Simulation summary

We ran DFT-r2SCAN on Re migration by the interstitial mechanism in MoSi2 (I4/mmm) and found that its m_Re, lowest-energy state is 0 μ_B, its defect relaxation volume in the ground state is 26.4 Å3, its closest Re-Si contact in the lowest-energy structure is 2.42 Å and its closest Re-Mo contact in the lowest-energy structure is 2.50 Å.
When the band of the twist of CH2 bonded to C and N (the higher in wavenumber of 2 such; 2 modes per cell) at the reacting site after the step O-H* + Hf(NEtMe)4 → O-Hf(NEtMe)3* + HNEtMe on (2×1)-reconstructed Si(100) surface with each dimer capped by one OH and one H and all OH on the same side of the row (1.2 nm² surface cell) is calculated with r²SCAN+rVV10 (remark: not checked against measurements; the product may have lower forms), the infrared intensity I_⊥ (per cell, field perpendicular to the surface plane) is 6.7 km/mol.
We ran r²SCAN on r²SCAN+rVV10 geometries on a surface O atom (bonded to 2 Hf, and to Hf of the adsorbate; accepting an H bond from O; 0.2 Å below the adsorbate-free surface's top heavy atom) beside intact adsorbed HfCp(NMe2)3 on hydroxylated monoclinic HfO2(001), with 7.6 bridging OH per nm² (coverage 0.95 per nm²) (remark: partly dissociated, with a bond stretched by over 18%; at best metastable, as a reacted form is lower) and found that its ground-state Bader charge of O is -1.32 e and its Bader charge on O in the core-hole state, including the charge of the hole is -0.81 e.
When N on Ge's site next to a vacancy of Ge in diamond-cubic Ge (Fd-3m) (at the measured lattice, charge 0, spin 1/2, about Cs symmetry, nucleus: Ge with 3 Ge at 2.47 to 2.55 Å, 3.53 Å from the atom with the most spin, mean of 2 alike) is calculated with PBEsol on HSE06 geometries (remark: probably depends on the cell's size; sensitive to the k-mesh; the isotropic part lacks core polarization), the ⁷³Ge isotropic HF parameter a is -24.7 MHz and the ⁷³Ge axial hyperfine parameter b (defined by A∥ = a + 2b) is -1.62 MHz.
When the (Cl_O–Zn_Ga) defect complex in beta-Ga2O3 (charge 0, on the O site with 3 Ga at 1.84 to 1.94 Å and the Ga site with 4 O at 1.84 to 1.87 Å, atom: O with 2 Ga at 1.81 to 1.87 Å and 1 Zn at 1.86 Å, 1.9 Å from the defect) is calculated with PBEsol ΔSCF on r²SCAN geometries (remark: such values missed their lab check), the O 1s binding energy shift with respect to the corresponding site in the pristine bulk is -0.51 eV and the O 1s XPS chemical shift vs. the mean of all oxygen sites in the defect-free crystal is -0.40 eV.
When Cl on C's site next to interstitial F in 4H-SiC (P63mc) (4H polytype, charge -1, spin 1/2, on the hexagonal site of C, about C1 symmetry, nucleus: C with 4 Si at 1.88 to 1.90 Å, 4.4 Å from the atom with the most spin) is calculated with r²SCAN on HSE06 geometries (remark: in a test radical the isotropic part was over 25% off the all-electron value), the isotropic ¹³C hyperfine coupling constant is 20.1 MHz and the dipolar part of the ¹³C hyperfine interaction, (A∥ − A_iso)/2 is 1.71 MHz.
We ran DFT-r2SCAN on an O atom (bonded to 2 In and 1 Ga; to 1 In, 1 Ga and 2 Zn without the defect; 1.73 Å from the defect) at an O vacancy (charge +2; the missing O was bonded to 3 In and 1 Ga; nearest metals In at 2.0 Å, In at 2.2 Å, Ga at 2.4 Å, In at 2.8 Å and Zn at 3.6 Å) in low-density amorphous structure of InGaZnO4 at 4.75 grams per cubic centimetre (remark: such values missed their lab check; a learned potential made the glass; includes a lasting rearrangement of the glass) and found that its ¹⁷O QCC (C_Q) is 4.68 MHz and its quadrupole asymmetry parameter η is 0.50.
When a short-circuited TiN(111)/Hf0.5Zr0.5O2(001)/TiN(111) capacitor with a polar Pca2_1 film and Ti-terminated electrodes (8 cation planes thick, ordered alloy, rock-salt TiN strained to fit the film, abrupt single-domain model, polarization counted from cubic fluorite, with Pt in place of the metal of the electrode's first plane at its top interface, at the bottom electrode) is calculated with r²SCAN+rVV10 (remark: this method missed its lab check; an electrode reconstructed; includes any change in the interface's bonding), the change in electron barrier height on polarisation reversal (pointing away from the electrode minus towards it) is 0.57 eV and the effective screening length of the metal–ferroelectric interface is 0.052 Å.
We ran PBEsol with spin–orbit coupling + Landauer transport on B at the grain boundary of a Σ3 (110) twist bicrystal of bcc W (interstitial dopant, areal concentration 1.17×10¹⁸ m⁻²) (remark: the same calculation in r2SCAN missed its lab check on pure metals' clean boundaries; the functionals differ widely on the added resistance; may not be converged) and found that its ΔRA relative to the clean boundary is -0.14 fΩ m², its areal resistance is 1.50 fΩ m², its electron reflection coefficient R (mean) is 52.9 % and its area-normalised Landauer conductance, G/A is 0.3529 ×10¹⁵ S/m².
We ran DFT-r2SCAN on cleavage through a sheet of Fe on Ru sites in the (0001) plane of Ru (P63/mmc) (3.95 Fe per nm² or 1 per 4 primitive cells of the plane, neutral cell, cut between atomic planes 2.13 Å apart) and found that its max. atomic magnetic moment (rigid opening displacement δ = 2.2 Å) is 3.18 μ_B and its maximum local magnetic moment at large rigid separation is 3.17 μ_B.
When a vacancy of O next to a vacancy of O in α-quartz SiO2 (P3221) (net spin 1 μB at charge +1 and 0 μB at charge 0, in a metastable form at charge +1) is calculated with DFT-r2SCAN (remark: one charge is never the lowest (negative U); such values missed their lab check), the ħΩ (charge +1, +1/0 configuration coordinate) is 39 meV, the relaxation energy in charge state 0, from the equilibrium geometry of charge state +1 is 2.16 eV, the Huang–Rhys factor for lattice relaxation after the charge-state change +1 → 0, evaluated in charge state 0 is 35, the ħΩ (charge 0, +1/0 configuration coordinate) is 57 meV and the emission bandwidth at 0 K for electron capture by a center of charge +1 is 0.83 eV.
We ran r²SCAN-D4//ωB97X-D3(BJ) on the gas-phase ion-pair formation e⁻ + FeCpMe(CO)2 → FeMe(CO)2⁺ + Cp⁻ + e⁻ (remark: not checked against measurements; a ground state's spin is unsure) and found that its thermodynamic threshold energy at 0 K is 9.90 eV.
When a shorted Pt(111)/w-Al0.67Sc0.33N(0001)/Pd(111) stack, listed bottom/film/top (8 cation planes thick, ordered alloy with zigzag chains of the rarer cation, fcc Pt and fcc Pd strained to fit the film, abrupt single-domain model) is calculated with TASK on r²SCAN+rVV10 geometries (remark: not checked against measurements; such voltages were far off in lab checks, mostly with the wrong sign), the built-in potential V_bi (n-type Schottky barrier at the top electrode minus that at the bottom, at D = 0) is -0.08 V.
When the reaction Al(Me-amd)(C2H5)* → Al(Me-amd)* + C2H5* on Al/Ru-terminated RuAl(110) (Me-amd: N,N'-dimethylacetamidinate) is calculated with harmonic transition-state theory on RPBE//rev-vdW-DF2, the log₁₀ of the forward rate constant k_f (s⁻¹) at 200 °C is 13.0, the log₁₀ of the forward rate constant k_f (s⁻¹) at 300 °C is 13.1, the log₁₀ of the forward rate constant k_f (s⁻¹) at 400 °C is 13.1 and the log10 of the backward rate constant in site⁻¹ s⁻¹ at 300 °C and unit coverages is 8.4.
When inward diffusion of C at the Si-terminated MnP-type RhSi(011) surface (b < a < c, C coverage 1.3 nm⁻², from the lowest-energy adsorption site to the lowest-energy site at depth ≤ 2.15 Å) is calculated with RPBE + harmonic transition-state theory on rescaled rev-vdW-DF2 geometries and vibrations (remark: not checked against measurements; a lower route may have been missed), the decadic logarithm of the 200 °C rate coefficient in s⁻¹ is -4.5, the decadic logarithm of the 300 °C rate coefficient in s⁻¹ is -1.4 and the decadic logarithm of the 400 °C rate coefficient in s⁻¹ is 0.7.
When a 4-atom Sb cluster on bare θ-TaN(0001), ending in Ta (lowest heaped or upright form) is calculated with DFT-PBEsol (remark: the heaped form may be barely stable, or a saddle), the minimum Sb-Sb interatomic distance in the cluster is 2.65 Å, the d_min(Ta_surf) is 2.72 Å, the Bader charge transfer from the cluster to the support (positive when the cluster loses electrons) is -0.93 e, the Σm_Hirshfeld over the cluster atoms (spin only) is 0.0 μ_B and the adhesion energy from a single-point free-cluster reference at the supported geometry (positive if bound) is 7.52 eV.
We ran r²SCAN ΔSCF on an In atom (neighbours O at 2.02, 2.14, 2.16, 2.21 and 2.25 Å; nearest metal Ga at 3.27 Å) in amorphous mixed oxide of indium, gallium and zinc in the atomic proportions 1:2:1 (no defects, quench #6) (remark: not checked against measurements; a learned potential made the glass) and found that its In 3d core-level shift (CLS) from the mean In binding energy in the pristine film is 0.03 eV.
We ran PBEsol ΔSCF on r²SCAN+rVV10 geometries on an O atom (bonded to C) of intact adsorbed CO on clean GaAs(110) (adsorbed at a surface density of 0.74 × 10¹⁴ per cm²) (remark: not checked against measurements; less sure, as electrons probably drifted into a level that the hole pulls down) and found that its O 1s BE shift (reference: O attached to C in CO vapor) is -3.70 eV.
We ran harmonic transition-state theory on rev-vdW-DF2 on the reaction HfHCp(NH)Cl* → HfHCp(NH)* + Cl* on Hf/N-terminated HfN(100) (remark: this method missed its lab check on barriers) and found that its log₁₀ of the forward rate constant k_f (s⁻¹) at 200 °C is 10.1, its log₁₀ of the forward rate constant k_f (s⁻¹) at 300 °C is 10.5, its log₁₀ of the forward rate constant k_f (s⁻¹) at 400 °C is 10.8 and its log10 of the backward rate constant in site⁻¹ s⁻¹ at 300 °C and unit coverages is 9.6.
When a short-circuited TiC(111)/Hf0.5Zr0.5O2(001)/TiC(111) capacitor with a polar Pca2_1 film and Ti-terminated electrodes (8 cation planes thick, ordered alloy, rock-salt TiC strained to fit the film, abrupt single-domain model, polarization counted from cubic fluorite, polarized from bottom to top, with one O moved from the film's outermost layer into the electrode at the bottom interface, one per 79 Å², neutral cell) is calculated with RPBE on r²SCAN+rVV10 geometries (remark: the same calculation in r2SCAN+rVV10 missed its lab check; an electrode reconstructed; the defect may be spread over several sites; the film became distorted at an interface), the film-to-electrode O transfer energy ΔE is 1.00 eV.
We ran PBEsol on HSE06 geometries on the (La_Al–H_i) defect complex in alpha-Al2O3 (charge 0, spin 1/2, about C1 symmetry, nucleus: La with 9 O at 2.14 to 2.89 Å and 1 H at 2.82 Å, part of the defect, 2.82 Å from the atom with the most spin) (remark: this charge is never the stable one; the isotropic part lacks core polarization) and found that its ¹³⁹La isotropic hyperfine coupling constant is -9.33 MHz and its ¹³⁹La dipolar hyperfine term A_dip (A∥ = A_iso + 2A_dip) is -0.67 MHz.
We ran HSE06 on r²SCAN+rVV10 geometries on P42/nmc-phase HfO2 whose cation sites are 6.25% Y and whose O sites are 1.56% vacant, the vacancies compensating the dopant (polar-phase (001) in-plane lattice, ε_∥ = -2%, this phase in its lowest-energy epitaxial orientation, single quasirandom Hf30Y2O63 supercell) (remark: not checked against measurements) and found that its HOMO energy relative to the polar Pca2_1 film, anion-aligned is -0.05 eV and its E_CBM − E_CBM(polar Pca21 film), aligned at the anions is 1.03 eV.
We ran HSE06 on r²SCAN geometries on an O atom (bonded to 1 In and 3 Zn; 2.64 Å from the defect) at an O vacancy holding two H (charge +2; as one H on metal and a hydroxyl; the missing O was bonded to 1 In and 3 Zn; nearest metals In at 1.9 Å, Zn at 2.2 Å, Zn at 2.2 Å, Zn at 2.3 Å and In at 3.3 Å) in amorphous In-Zn oxide (In:Zn = 1:3) (remark: such values missed their lab check; a learned potential made the glass) and found that its ¹⁷O QCC (C_Q) is -1.76 MHz.
When the C_3≡C• centre near the SiO2/diamond(111) interface (0.9 Å into the diamond from interface 2) is calculated with DFT-HSE06 (remark: one site in one model; this method failed its lab check on Si and SiC), the transition level above valence band of diamond (+1/0) is 0.00 eV, the transition level below conduction band of diamond (+1/0) is 5.29 eV, the (+1/0) charge transition level above the VBM of amorphous SiO2 is 3.45 eV, the energy from the +1/0 transition level up to the amorphous SiO2 CBM is 4.02 eV, the transition level above valence band of diamond (0/-1) is 3.20 eV and the transition level below conduction band of diamond (0/-1) is 2.10 eV.
When the step CH2CCHNCH* → CH2CCHN* + CH* on the θ phase of CuAl2, (101) facet, Al/Cu-terminated is calculated with harmonic transition-state theory on r²SCAN+rVV10//rev-vdW-DF2 (remark: the same calculation in rev-vdW-DF2 missed its lab check on barriers; the surface itself rearranges), the log₁₀ of the forward rate constant k_f (s⁻¹) at 200 °C is 0.6, the log₁₀ of the forward rate constant k_f (s⁻¹) at 300 °C is 2.9, the log₁₀ of the forward rate constant k_f (s⁻¹) at 400 °C is 4.4 and the log10 of the backward rate constant in site⁻¹ s⁻¹ at 300 °C and unit coverages is -0.1.
We ran LAK on r²SCAN geometries on an O atom (neighbours Ga at 1.88 Å (which has 3 O), Ga at 1.88 Å (5 O), In at 2.13 Å (5 O); 3.28 Å from the defect) at an O vacancy holding one H (charge 0; as H on metal; the missing O was bonded to 2 Ga and 1 Zn; nearest metals Ga at 2.0 Å, Zn at 2.0 Å, Ga at 2.1 Å, Ga at 3.4 Å and Zn at 3.9 Å) in amorphous mixed oxide of indium, gallium and zinc in the atomic proportions 1:3:2 (remark: not checked against measurements; a learned potential made the glass; this form is never the stable one in HSE06) and found that its ¹⁷O Fermi contact term is -70.7 MHz, its smallest-magnitude principal value of the ¹⁷O hyperfine tensor is -61.5 MHz, its oxygen-17 principal hyperfine parameter A of intermediate magnitude is -62.0 MHz and its ¹⁷O HFC tensor principal value of greatest magnitude is -88.6 MHz.
We ran DFT-r2SCAN on interstitially dissolved N at the Σ5 (210)[001] symmetric tilt GB of fcc Cu (areal density of 1 N per 0.14 nm² of interface, extension normal to the interface at 0 K, in-plane cell vectors frozen, 30-site bicrystal, minimum width 3.6 Å, interfaces 12 Å apart, strain relative to the N-free bicrystal length, tensile stress positive) (remark: a rearranged structure's, as it has already given way in part) and found that its σ_n at ε = 12% is 7.4 GPa, its σ_n at ε = 15% is 10.8 GPa, its σ_n at ε = 18% is 13.5 GPa, its σ_n at ε = 21% is 15.6 GPa, its σ_n at ε = 24% is 16.9 GPa and its σ_n at ε = 24.75% is 17.1 GPa.
We ran ωB97M-V//ωB97X-D3(BJ) on the gas-phase dissociative electron attachment e⁻ + PdH(hfac) → PdH + hfac⁻ (hfac: hexafluoroacetylacetonato) (remark: not checked against measurements) and found that its thermodynamic threshold energy at 0 K is -1.29 eV.
We ran r²SCAN on HSE06 geometries on the (N_O–N_O) defect complex in monoclinic ZrO2 (P2_1/c, monoclinic) (charge -1, spin 1/2, on the O site with 4 Zr at a mean 2.21 Å and the O site with 4 Zr at a mean 2.21 Å, about Ci symmetry, nucleus: Zr with 6 O at 2.05 to 2.30 Å and 1 N at 2.18 Å, 2.18 Å from the atom with the most spin, mean of 2 alike) (remark: this charge is never the stable one; the isotropic part is numerically unsure by about 3 MHz; the isotropic part lacks core polarization; in a test radical the isotropic part was over 25% off the all-electron value) and found that its ⁹¹Zr isotropic hyperfine coupling constant is -9.46 MHz.
When an O atom (bonded to 3 Ga and 1 Zn; 3.63 Å from the defect) at interstitial H (charge +1; as a hydroxyl; nearest metals Ga at 2.4 Å, Zn at 2.5 Å, Ga at 2.5 Å, Ga at 2.6 Å and Zn at 3.3 Å) in amorphous Ga-Zn mixed oxide with a molar Ga-to-Zn ratio of 2:1 is calculated with HSE06 on r²SCAN geometries (remark: such values missed their lab check; a learned potential made the glass), the ¹⁷O QCC (C_Q) is -2.90 MHz.
When the reaction HCOOH* → HCO* + OH* on Rh(111) precovered with 1.9 (Cp) per nm² (1.57 nm² cell) is calculated with rev-vdW-DF2 (remark: this method missed its lab check on clean surfaces' barriers; an adsorbed state may be short-lived), the energy barrier for the surface reaction from the adsorbed initial state is 0.31 eV.
When the reaction Ge-S + H2S → Ge-SH + H-S of one molecule with one Ge-S bond in non-crystalline GeS2 (at the TS for cleavage of one typical Ge–S bond (length 2.22 Å, Ge–S–Ge angle 106°, Ge center bound to 4 S, departing S to 2 Ge)) is calculated with r²SCAN+rVV10 (remark: a learned potential made the glass), the magnitude of the imaginary frequency with all other glass atoms fixed is 638 1/cm, the Ge–S distance (attacked atom to leaving atom) is 2.69 Å, the Ge(attacked)–S(molecule) distance is 2.41 Å, the distance between the attacking molecule's sulfur and the transferring hydrogen is 1.56 Å and the leaving S–transferred H separation is 1.71 Å.